Ta$_{2}$GaGe [R3m]
functional: r²SCAN
lowest optical phonon at the zone centre (negative if imaginary): 46.20 cm⁻¹